r2SCAN+D4 run on alpha-O2Pt (#186) finished: magnetic moment per atom = 0.0 μB/atom
PBEsol run on Si: the Si(001) surface with 1 C and 2 O added, structure 5297d3 finished: net change in energy since the start = -1.55 eV
DFT (r2SCAN) run on orthorhombic AuCu6Rh (#65) finished: crystallographic density Dx = 11.23 g cm⁻³, E_compound − E_competing phases = 20 meV/atom, atomisation energy per atom = 4.03 eV/atom, electronic density of states at the Fermi level N(EF) = 0.39 per eV per atom
r2SCAN+rVV10 run on trigonal I2Mn2Te (#164) finished: crystallographic density Dx = 4.61 g cm⁻³, atomisation energy per atom = 2.87 eV/atom
DD-RSH-CAM, with the vacuum from r2SCAN run on Be7Te5Se2 (C2), (30-1) surface finished: E_vac − E_CBM (DD-RSH-CAM) = 2.91 eV, ionisation energy of the most stable surface (DD-RSH-CAM) = 5.96 eV
r2SCAN run on ZnTe (dopant: Ag, doping density: 10^16.9/cm³, growth: 520 °C at anion share 1) (remark: in holes, at the solubility limit) finished: log₁₀(doping limit/cm⁻³) = 19.69
DFT (r2SCAN) run on Rb2Si3B2O10 (Cc) finished: formation energy per atom = -2.8 eV/atom
DFT (r2SCAN) run on BiICl2 (P-1) finished: conduction-band density of states effective mass = 1.42 m_e, minimum directional electron effective mass = 0.62 m_e, largest principal value of the conduction-band effective mass tensor = 8.09 m_e, interband spacing to the next-higher band at the electron band edge = 0.44 eV, m*_DOS,h = 2.89 m_e, effective hole mass mh* along the direction of smallest mass = 1.07 m_e
DFT (r2SCAN) run on monoclinic HfIr2Pt (#12) finished: magnetic moment per atom = 0.0 μB/atom
hybrid DFT (HSE06) run on −1.8%-strained cubic SiC(111) with its carbon face terminated by equal fractions of CN, fluorine and phosphorus finished: ionisation potential = 9.89 eV, electron affinity (EA) = 7.78 eV
DFT (r2SCAN) run on hexagonal B14Ta6Zr (#175) finished: mean atomic volume = 9 Å^3/atom
r2SCAN hyperfine tensor with core polarisation run on NV⁻ center in diamond with three Si atoms at cap sites finished: isotropic ¹³C HFCC at C1 = 129 MHz
DFT (r2SCAN) run on Ti2WAl2C4 (P63/mmc) finished: mean atomic volume = 11 Å^3/atom
DFT (r2SCAN) run on orthorhombic BiGaO3 (#54) finished: magnetic moment per atom = 0.0 μB/atom
r2SCAN+rVV10 run on half-Heusler TiCoSb (F-43m), (331) surface, no spin (remark: may be polar) finished: γ_surf = 2.3 J/m2
r2SCAN+rVV10 run on RbGeCl3 (R3m) finished: formation energy per atom = -1.5 eV/atom